Computed values

Calculations on ZnTaNbO$_{6}$ (space group No. 163) with r2SCAN yield a quadrupole coupling size (Ta) of 1119 MHz, a highest NQR line (Ta) of 240 MHz, a field gradient Vzz (Nb) of 5.44 ×10²¹ V/m², a field gradient's asymmetry (Nb) of 0.00, a quadrupole coupling size (Nb) of 42.1 MHz and a highest NQR line (Nb) of 7.02 MHz.

With r2SCAN, we obtain for TiRhIrCu (space group No. 216) a permittivity at 633 nm (ε1) of 13 and a permittivity at 633 nm (ε2) of 32.

Calculations on HfNbTe$_{4}$ (space group No. 10) with r2SCAN+rVV10 yield a states at Fermi level with spin-orbit coupling of 0.37 per eV per atom.

Calculations on SnGe$_{2}$As$_{4}$ (space group No. 111) with r2SCAN + spin-orbit coupling yield a valence spin splitting of 0.00 meV, a valence spin splitting coefficient α of 0.15 eV Å, a conduction spin splitting of 0.00 meV and a conduction spin splitting coefficient α of 0.21 eV Å.

Calculations on Ca$_{3}$NiCu$_{2}$Al$_{6}$ (space group No. 166) with r2SCAN yield a nearest neighbours (Cu–Al) of 2.54 Å, a nearest neighbours (Ni–Al) of 2.67 Å, a nearest neighbours (Ca–Al) of 3.16 Å and a nearest neighbours (Ca–Cu) of 3.16 Å.

Calculations on Nb14WSb (space group Cmmm) with r2SCAN yield a plasma frequency of 4.69 eV, a rms Fermi velocity of 3.88 ×10⁵ m/s, a resistivity times mean free path of 9.42 ×10⁻¹⁶ Ω m², a lowest plasma frequency of 3.57 eV, a highest plasma frequency of 5.85 eV and a resistivity times mean free path along best axis of 6.04 ×10⁻¹⁶ Ω m².

Calculations on ScNi2Al4 (space group Pnma) with r2SCAN yield a reflectance (450 nm) of 50 %, a reflectance (550 nm) of 47 %, a reflectance (633 nm) of 47 % and a reflectance (650 nm) of 48 %.

Calculations on TiCrCo (space group No. 74) with r2SCAN yield a field gradient Vzz (Ti) of -1.23 ×10²¹ V/m², a field gradient's asymmetry (Ti) of 0.59, a quadrupole coupling size (Ti) of 7.33 MHz, a highest NQR line (Ti) of 1.51 MHz, a field gradient Vzz (Cr) of 2.61 ×10²¹ V/m² and a field gradient's asymmetry (Cr) of 0.99.